| compound | symmetry | method | remark | E$_{mix}$ (ref. W$_2$S$_3$Te and W$_2$S$_3$Se, both R3m) [meV atom⁻¹] |
|---|---|---|---|---|
| ordered WS$_{1.5}$Te$_{0.25}$Se$_{0.25}$ | Pm | DFT (LDA) | doubtful: it includes the strain energy of another functional's geometry | -3.318 |